Task: estimate the HSE06 (partly with r²SCAN force constants) + T-matrix and Boltzmann transport result for Te at the C position (Te_{C}) in 3C-silicon carbide (charge +2, no free-carrier scattering, 1e20 defects/cm³) (remark: the same calculation in r2SCAN missed its lab check on dopants that give free carriers; the defect's scattering is probably a little low; may not be converged in the phonon mesh).
Answer: thermal conductivity (lattice part, 200 K) 225 W m-1 K-1, thermal conductivity (lattice part, 400 K) 150 W m-1 K-1 and thermal conductivity (lattice part, 600 K) 113 W m-1 K-1